{"compound": "amorphous HfO2 with 6.7 OH per 100 Å² of surface", "system": "MoCl5 adsorbed on a full inhibitor layer of (dimethylamino)trimethylsilane (bound by SiMe3(NMe2) + H* → SiC3H9* + C2H7N; 2.5 per nm²), less one molecule per cell,, supercell area of 1.19 nm²", "method": "r²SCAN+rVV10", "remark": "one patch of a glass that a learned potential made", "minimum Cl(molecule)–Hf(surface) distance [Å]": 2.75, "minimum Mo(molecule)–O(surface) distance [Å]": 1.78, "elevation of the precursor's Mo above the highest non-hydrogen atom of the undisturbed layer [Å]": -2.8, "net molecular charge in the adsorbed state (Bader partitioning) [e]": -0.55}